Calculated properties

SevenNet-0+D3(BJ) (machine-learned potential) predicts that HfZrS4 [Pmmn] has an average volume per atom of 20.1 Å³ per atom.
PBE+D3 gives NaCuO2 [P4/mmm] (remark: doubtful: it includes the strain energy of another functional's geometry) an energy relative to the Cmcm phase of 215.9 meV atom⁻¹.
MACE-MPA-0 (machine-learned potential) gives Al2 Co1 Ru1 [P4/mmm] a lowest zone-centre optic mode frequency (negative when imaginary) of 165.1 1/cm.
DFT-PBEsol predicts that Al1 As1 Ga1 In2 Sb3 [Cm] has a Voigt–Reuss–Hill shear modulus of 25.96 GPa, a Young's modulus (Voigt–Reuss–Hill average) of 66.38 GPa, an isotropic Poisson ratio (VRH) of 0.279, a hardness (Vickers, empirical estimate) of 3.919 GPa, a polycrystalline longitudinal sound velocity of 3.993 km/s and a polycrystalline shear wave velocity of 2.212 km/s.
rVV10 gives TiPtSe4 [P2/m] an average of the 6 shortest interatomic distances from the Pt site of 2.581 Å.
rev-vdW-DF2 gives Ge8 S2 Se5 Te1 [Pm] (ε_[100] = -2%, uniaxial) a first-shell Te bond distance (max.) of 2.789 Å and an average transverse strain of 0.666 %.
DFT-PBEsol gives antimony (Sb) [Pm-3m] an isotropic Poisson ratio (VRH) of 0.337. Measurements on Sb (R-3m) find a Poisson's ratio of 0.251.
DFT-PBEsol predicts that BaNa2S2 [P-3m1] (on the lattice of BaAg2S2) (remark: doubtful) has a hole eff. mass (directional harmonic avg.) of 0.854 m_0.
DFT (r2SCAN) predicts that Hg1 S1 Sn1 Te1 [Pmm2] has a formation energy from the elements of -0.18 eV atom⁻¹.
DFT-PBE gives a nanosheet of In1 Sb1 Te3 (-0.75% equibiaxial in-plane strain) (remark: doubtful) an ionisation energy of 4.75 eV.
MACE-MPA-0 (machine-learned potential) predicts that Ge1 Ni4 Si3 Zr4 [Pm] has a bulk modulus K of 154 GPa.
DFT-PBEsol predicts that As1 Ga1 In1 Sb1 [Pm] has an average volume per atom of 28.4 Å³ per atom.